Si-I, gold–antimony complex (Au_Si–Sb_Si), charge -1, spin 1/2, about Cs symmetry, nucleus: Sb with 3 Si at 2.53 Å and 1 Au at 2.64 Å, part of the defect, 2.64 Å from the atom with the most spin | DD-PBE0 on HSE06 geometries | CQ(¹²¹Sb): 258 MHz | integrated spin magnetization in the atom's Voronoi volume: 0.007 electrons
rutile SnO2 [P42/mnm], Sb on Sn's site next to Zn on Sn's site, charge 0, spin 1/2, about Cs symmetry, nucleus: Sb with 6 O at 1.94 to 2.03 Å, part of the defect, 4.99 Å from the atom with the most spin | DD-PBE0 on HSE06 geometries | CQ(¹²¹Sb): -70.7 MHz | integrated spin magnetization in the atom's Voronoi volume: 0.000 electrons
hexagonal La2O3, antimony incorporated on the lanthanum sublattice (Sb_La), charge -1, spin 1/2, about Cs symmetry, nucleus: Sb with 3 O at 2.04 to 2.17 Å, part of the defect and with the most spin | HSE06 hybrid DFT (remark: this charge is never the stable one) | CQ(¹²¹Sb): 581 MHz | EFG asymmetry parameter η: 0.27 | integrated spin magnetization in the atom's Voronoi volume: 0.471 electrons | s-orbital spin population in the atom's PAW sphere: 0.013 electrons | atomic p spin population ρp (PAW sphere): 0.263 electrons | d contribution to the site's PAW-sphere spin magnetisation: 0.012 electrons
diamond-cubic Ge, antimony–vacancy complex (Sb_Ge–V_Ge), at the measured lattice, charge -1, spin 1, about C3v symmetry, nucleus: Sb with 3 Ge at 2.66 Å, part of the defect, 3.36 Å from the atom with the most spin | HSE06 hybrid DFT (remark: the ground state is unsure; probably depends on the cell's size) | CQ(¹²¹Sb): 107 MHz | EFG asymmetry parameter η: 0.00 | integrated spin magnetization in the atom's Voronoi volume: 0.010 electrons | s-orbital spin population in the atom's PAW sphere: -0.002 electrons | atomic p spin population ρp (PAW sphere): -0.011 electrons | d contribution to the site's PAW-sphere spin magnetisation: 0.009 electrons